DFT results

Q: What does RPBE give for the Ag–vacancy pair in nickel (in the energetically most favorable arrangement on its migration route)?
A: The on-site magnetic moment of the solute is 0.0 μB and the defect-induced change in total magnetic moment is -1.6 μB.

Task: estimate the DFT-r2SCAN result for vanadium (V, which isn't a vacancy) on Ta's site next to a vacancy of Ta in Ta (space group Im-3m) (in the lowest form on its migration path).
Answer: on-site magnetic moment of the solute 1.4 μB and defect-induced change in total magnetic moment 1.5 μB